CS2 (#33), at p = 1.5 GPa by rVV10 -> enthalpy relative to the Pnma structure 6.07 meV/atom